DFT results

B4HfW2 (Immm) by r²SCAN → mean atomic volume 10.1 Å3/atom
LiPN2 (I-42d) by r²SCAN+rVV10 → magnetization M 0.00 μ_B/atom
Mn3C2 (R-3c) by r²SCAN → formation energy -0.01 eV/atom
ThPt3 (P63/mmc) by r²SCAN → mean atomic volume 18.8 Å3/atom
GaGeTe (R-3m) by the study of doping limits (r²SCAN+rVV10, against HSE06's band edges) → p-type doping limit above the VBM -0.92 eV, CBM energy minus n-type Fermi-level pinning energy 0.03 eV
Pd21Rh3Y8 (Fm-3m) by r²SCAN → modulus of rigidity 58 GPa, elastic modulus 154 GPa
Cl10Cr2F2KTl3V2 (P1) by r²SCAN → modulus of rigidity 10 GPa, elastic modulus 26 GPa
ordered Cd0.5Zn0.5O (Pna2_1), ion: O, by: vacancy, directions: 3 by a learned potential (on structures that it relaxed and DFT didn't) → activation energy for oxygen migration in all three dimensions by the vacancy mechanism, from a machine-learned interatomic potential 1.12 eV